Computed values

clean TiN (100) facet, reaction Ru(chd)(CO)3 → C9H7O3Ru* + H* (by C-H scission, on the surface's metal atoms; Ru(chd)(CO)3 = tricarbonyl(1,3-cyclohexadiene)ruthenium) at a full inhibitor layer of acetylacetone (enol) (bound by Hacac → C5H7O2* + ½ H2; 3.4 per nm²), cell footprint 1.78 nm², gas pressure set to 10 Pa
functional: transition-state theory on optB88-vdW//r2SCAN+rVV10
remark: not checked against measurements; from a constrained structure, not a true saddle; its electronic state is in doubt; the final products' energy is unknown; with estimated vibrations
common logarithm of the net per-site reaction rate in s⁻¹ at 150 °C, competition from other reactions ignored: -55.5
common logarithm of the net per-site reaction rate in s⁻¹ at 250 °C, competition from other reactions ignored: -45.3
common logarithm of the net per-site reaction rate in s⁻¹ at 350 °C, competition from other reactions ignored: -38.3

W(110) (clean surface), reaction MoF6 → MoF5* + F* at a full inhibitor layer of 3-hexyne (bound by hexyne → C6H9* + ½ H2; 3.4 per nm²), less one molecule per cell,, cell footprint 1.48 nm², gas pressure set to 10 Pa
functional: transition-state theory on r2SCAN+rVV10
remark: not checked against measurements; an unconfirmed saddle; with estimated vibrations
common logarithm of the net per-site reaction rate in s⁻¹ at 250 °C, competition from other reactions ignored: 4.2
common logarithm of the net per-site reaction rate in s⁻¹ at 400 °C, competition from other reactions ignored: 4.1
common logarithm of the net per-site reaction rate in s⁻¹ at 550 °C, competition from other reactions ignored: 4.1

amorphous SiO2 with 4.1 OH per nm², reaction O-H* + GaCl3 → O-GaCl2* + HCl, 1.45 nm² cell, gas at 10 Pa
functional: transition-state theory on ωB97M-V//r2SCAN+rVV10
remark: r2SCAN+rVV10 missed its lab check on sticking probabilities; one patch of a glass that a learned potential made; the adsorbed and transition states count from slightly different forms of the surface; the reference surface relaxed to a lower form; the slab has a lower form
common logarithm of the net per-site reaction rate in s⁻¹ at 150 °C, competition from other reactions ignored: 2.0
common logarithm of the net per-site reaction rate in s⁻¹ at 250 °C, competition from other reactions ignored: 3.0
common logarithm of the net per-site reaction rate in s⁻¹ at 350 °C, competition from other reactions ignored: 2.4
common logarithm of the net per-site reaction rate in s⁻¹ at 450 °C, competition from other reactions ignored: 2.0

a-Si3N4 with 4.3 NH2/nm² and 4.3 NH/nm², reaction N-H* + Ru(tmm)(CO)3 → N-Ru(CO)3(tmm·H)* (Ru(tmm)(CO)3 = tricarbonyl(trimethylenemethane)ruthenium) at a full inhibitor layer of 2,2,6,6-tetramethyl-3,5-heptanedione (enol) (bound by Hthd + NH2* → C11H19O2* + NH3; 1.7 per nm²), cell footprint 1.16 nm², gas pressure set to 10 Pa
functional: transition-state theory on optB88-vdW//r2SCAN+rVV10
remark: not checked against measurements; from a constrained structure, not a true saddle; its edge-sharing tetrahedra may be unusually reactive; one patch of a glass that a learned potential made; the final products' energy is unknown; the slab has a lower form; with estimated vibrations
common logarithm of the net per-site reaction rate in s⁻¹ at 150 °C, competition from other reactions ignored: -45.2
common logarithm of the net per-site reaction rate in s⁻¹ at 250 °C, competition from other reactions ignored: -36.7
common logarithm of the net per-site reaction rate in s⁻¹ at 350 °C, competition from other reactions ignored: -30.9

bare Ru(0001), reaction [C4H10O3P]H* + Hf(MeCp)2Me(OMe) → [C4H10O3P]Hf(MeCp)2(OMe)* + CH4 (Hf(MeCp)2Me(OMe) = methoxo(methyl)bis(methylcyclopentadienyl)hafnium) at a full inhibitor layer of butylphosphonic acid (bound by BuPO3H2 → PC4H10O3* + ½ H2; 5.7 per nm²), less one molecule per cell,, 1.57 nm² cell, gas at 10 Pa
functional: transition-state theory on optB88-vdW//r2SCAN+rVV10
remark: not checked against measurements; from a constrained structure, not a true saddle; the final products' energy is unknown; the reference layer relaxed to a lower form; with estimated vibrations
common logarithm of the net per-site reaction rate in s⁻¹ at 150 °C, competition from other reactions ignored: -37.0
common logarithm of the net per-site reaction rate in s⁻¹ at 250 °C, competition from other reactions ignored: -30.8
common logarithm of the net per-site reaction rate in s⁻¹ at 350 °C, competition from other reactions ignored: -26.6

a-Al2O3 slab with 7.2 surface OH per nm², reaction O-H* + MoOCl4 → O-MoOCl3* + HCl at a full inhibitor layer of acetylacetone (enol) (bound by Hacac + OH* → C5H7O2* + H2O; 3.6 per nm²), less one molecule per cell,, cell footprint 1.11 nm², gas pressure set to 10 Pa
functional: transition-state theory on HSE06-D3(BJ)//r2SCAN+rVV10
remark: not checked against measurements; from a constrained structure, not a true saddle; its electronic state is in doubt; one patch of a glass that a learned potential made; the slab has a lower form; with estimated vibrations
common logarithm of the net per-site reaction rate in s⁻¹ at 250 °C, competition from other reactions ignored: 4.1
common logarithm of the net per-site reaction rate in s⁻¹ at 400 °C, competition from other reactions ignored: 3.8
common logarithm of the net per-site reaction rate in s⁻¹ at 550 °C, competition from other reactions ignored: 3.2

a-HfO2 slab with 6.7 surface OH per nm², reaction O-H* + HfCp2Cl2 → O-Hf(C5H5)Cl2* + CpH (HfCp2Cl2 = dichlorobis(cyclopentadienyl)hafnium) at a full inhibitor layer of (dimethylamino)trimethylsilane (bound by SiMe3(NMe2) + H* → SiC3H9* + C2H7N; 2.5 per nm²), less one molecule per cell,, cell footprint 1.19 nm², gas pressure set to 10 Pa
functional: transition-state theory on HSE06-D3(BJ)//r2SCAN+rVV10
remark: not checked against measurements; from a constrained structure, not a true saddle; one patch of a glass that a learned potential made; other bonds change too; with estimated vibrations
common logarithm of the net per-site reaction rate in s⁻¹ at 150 °C, competition from other reactions ignored: -19.0
common logarithm of the net per-site reaction rate in s⁻¹ at 250 °C, competition from other reactions ignored: -15.0
common logarithm of the net per-site reaction rate in s⁻¹ at 350 °C, competition from other reactions ignored: -12.9

Mo(110) (clean surface), reaction MoOCl4 → MoOCl3* + Cl* at a full inhibitor layer of aniline (bound by aniline → C6H6N* + ½ H2; 2.6 per nm²), less one molecule per cell,, cell footprint 1.54 nm², gas pressure set to 10 Pa
functional: transition-state theory on r2SCAN+rVV10
remark: not checked against measurements; the product can fall back, so it assumes a further step that takes 1 s; with estimated vibrations
common logarithm of the net per-site reaction rate in s⁻¹ at 250 °C, competition from other reactions ignored: 2.9
common logarithm of the net per-site reaction rate in s⁻¹ at 400 °C, competition from other reactions ignored: 2.3
common logarithm of the net per-site reaction rate in s⁻¹ at 550 °C, competition from other reactions ignored: 1.9